formula, symmetry, case, method, result
Ba3O2Cl, "C2/m, #12", -, r²SCAN+rVV10, "calculated smallest direct band-gap energy Eg,dir 0.54 eV"
Sc2IrPtAl4, "Amm2, #38", Ir-193 Moessbauer spectrometry, r²SCAN, ΔEQ(Ir) -0.98 mm/s; EFG tensor eigenvalue Vzz for Ir -5.73 ×10²¹ V/m²; asymmetry parameter of the electric field gradient at Ir 0.83